Simulation summary

compound & case & theory & remark & NQCC C_Q for Ga-71 [MHz] \\
\hline
amorphous InGaZnO4 of low density (5.53 g/cm³) & Ga atom (bonded to 4 O; to 5 O without the defect; 3.02 Å from the defect) at interstitial H (charge -1; as a hydroxyl; nearest metals In at 2.5 Å, In at 2.7 Å, Ga at 2.9 Å, In at 3.0 Å and Ga at 3.0 Å) & HSE06 on r²SCAN geometries & such values missed their lab check; a learned potential made the glass; it may ionize in a larger cell; metals trap two of the electrons, and in HSE06 such forms are almost never as stable as charge +1 & 17.6 \\